| formula | space group | case | functional | remark | distance from the Cl defect atom to the nearest Si site of the perfect lattice [angstrom] |
|---|---|---|---|---|---|
| NiSi | Pnma | Cl on Si's site near Si on Ni's site | DFT (r2SCAN) | another form has nearly the same energy | 0.35 |